1. CuAu-type BiNa, at 1 GPa: PBEsol volume 27.0 Å^3/atom
2. SnPtTe4 (space group P2/m), +1.2% uniaxial strain along [010]: PBE volume 29.5 Å^3/atom